Calculations on oxygen vacancy with incorporated nitrogen near the interface between amorphous HfO2 and the amorphous In3GaZn2O8 beneath it (0.5 Å into the amorphous In3GaZn2O8 from interface 2) with HSE06 (remark: one site in one model; shallow levels aren't counted; includes a wider rearrangement of the stack) yield a stable charge state at the a-In3GaZn2O8 VBM of 3 e and a stable charge state at the CBM of amorphous In3GaZn2O8 of -1 e.

With HISS, we obtain for W on In's site near the interface of amorphous Al2O3 on amorphous In3GaZn2O8 (6.5 Å into the amorphous In3GaZn2O8 from interface 1) (remark: one site in one model; shallow levels aren't counted) a stable charge state at the a-In3GaZn2O8 VBM of 3 e and a stable charge state at the CBM of amorphous In3GaZn2O8 of 2 e.